Simulation summary

Formula & Symmetry & Case & Functional & Result \\
\hline
CoAuO2 & P63/mmc & -1.5% strain applied along the [0001] axis & r²SCAN & computed smallest direct gap 1.378 eV \\
Al7GaP2As6 & Pm & -1% equibiaxial strain in (100) & GGA-PBEsol & computed smallest direct gap 1.305 eV \\
InTlP2S6 & P21 & - & M05 & computed smallest direct gap 3.645 eV \\
Mg8SeTe7 & Pmm2 & +1.5% strain applied along the [010] axis & HSE & computed smallest direct gap 3.007 eV; hole effective mass mh* harmonically averaged over directions 0.468 m₀; strain energy per atom 0.869 meV/atom; axial stress under uniaxial loading (tensile positive) 0.567 GPa \\